* hydrogen-passivated Si(111) surface with one H per outermost Si atom, surface Si atom (bonded to 3 Si, and to O of the adsorbate; level with the adsorbate-free surface's top heavy atom) beside reacted acetic acid (turned into C2H5O2 (with H from the slab, on Si)), adsorbate coverage of 0.87 per nm²: r²SCAN on r²SCAN+rVV10 geometries (remark: other products may be lower) ground-state Bader charge of Si 0.88 e, net Bader charge of the core-ionized silicon atom, core-hole charge included -0.33 e
* iodine substituted for one silicon atom 1.4 Å beneath the silicon-terminated (011) surface of RhSi with the MnP-type structure, b < a < c setting: BEEF-vdW on rescaled rev-vdW-DF2 geometries (remark: the same calculation in rev-vdW-DF2 missed its lab check on pure metals; metastable, as the impurity lies over 1 eV lower away from the site) E_f(I_Si) vs. HI(g) − 0.5 H2(g) and solid Si 2.96 eV
* amorphous phase of In-Ga-Zn-O with 2:1:2 cation stoichiometry, In atom (neighbours O at 2.16, 2.16, 2.16, 2.18, 2.27 and 2.38 Å; nearest metal Ga at 2.97 Å; 2.6 Å from the defect) at interstitial H (charge +1; as a hydroxyl; nearest metals In at 2.6 Å, In at 2.7 Å, Zn at 2.7 Å, Zn at 2.8 Å and Zn at 3.0 Å): LAK on r²SCAN geometries (remark: such values missed their lab check, which had only other elements; a learned potential made the glass) indium-115 quadrupolar coupling C_Q -133 MHz, EFG asymmetry parameter η 0.74
* zincblende boron monophosphide in F-43m: HSE06 (partly with r²SCAN force constants) + 3- and 4-phonon and isotope scattering (remark: not checked against measurements) average phonon scattering rate at 1.5 THz and 300 K 1.9 ns⁻¹, average phonon scattering rate at 2 THz and 300 K 3.5 ns⁻¹, average phonon scattering rate at 3 THz and 300 K 6.2 ns⁻¹, average phonon scattering rate at 4 THz and 300 K 6.4 ns⁻¹, average phonon scattering rate at 6 THz and 300 K 12 ns⁻¹, average phonon scattering rate at 8 THz and 300 K 32 ns⁻¹
* hydrogen–krypton neutral-atom pair in isolation, lowest-energy state found, classical scattering from the repulsive branch, as a function of c.m. collision energy: scalar-relativistic CCSD(T) (remark: not checked against measurements) MTCS at 100 eV 1.01 Å², MTCS at 300 eV 0.432 Å², MTCS at 1000 eV 0.146 Å², MTCS at 3000 eV 0.0464 Å²
* N on O's site in amorphous In-Ga oxide (In:Ga = 3:1), at an O site originally bonded to Ga at 1.89 Å, Ga at 1.98 Å, In at 2.15 Å, In at 2.45 Å: r²SCAN (remark: a learned potential made the glass; not checked against measurements, and a related check on crystals missed; one site in one model) (1+/1-) CTL above the VBM 1.04 eV
* hydroxylated α-cristobalite SiO2(101) (single silanols, 4.9 OH/nm²), N atom (in a molecule with no bond to the surface; bonded to H and 2 C; accepting an H bond from O) of intact adsorbed HNMe2, adsorbate coverage of 0.61 per nm²: PBEsol ΔSCF on r²SCAN+rVV10 geometries (remark: not checked against measurements) core-level N 1s binding-energy shift (relative to N bonded to H and 2 C in gaseous HNMe2) 0.33 eV
* gas-phase elimination of an atomic oxygen anion from GeO(OH)2⁻ to leave Ge(OH)2: ωB97M-V//ωB97X-D3(BJ) (remark: not checked against measurements) D(0 K) 3.34 eV